DFT results

According to DFT-PBEsol, the rubidium actinium bismuth sulfide Rb2AcBiS4 (space group P2/m, No. 10) (at 4 GPa) has a softest optical mode frequency at q = 0 (negative if unstable) of 47.19 cm^-1. According to r²SCAN+D3(BJ), InSbS<sub>4</sub> (space group P2/m, no. 10) has a softest optical mode frequency at q = 0 (negative if unstable) of 73.04 cm^-1. At the BLYP+SOC level, Fr<sub>2</sub>GeCl<sub>4</sub> (space group I4/mmm, no. 139) shows a softest optical mode frequency at q = 0 (negative if unstable) of -140.4 cm^-1. According to PBEsol+D3, α-MgCl<sub>2</sub> (space group R-3m, no. 166) (+1.8% shear, axes [1-100] and [11-20]) has a softest optical mode frequency at q = 0 (negative if unstable) of 162.2 cm^-1.